We ran DFT-LDA on Ga2AlP2As in P3m1, no. 156 and found that its lattice constant a is 3.874 Å and its lattice constant c is 9.496 Å.

We ran DFT (PBE) on a neutral vacant Hf site in ordered Ti0.5Hf0.5O2 in Pmma, no. 51 (24-atom simulation cell) and found that its mean outward shift of the defect site's first shell of neighbours is -0.072 Å and its largest shift of a host atom is 1.513 Å.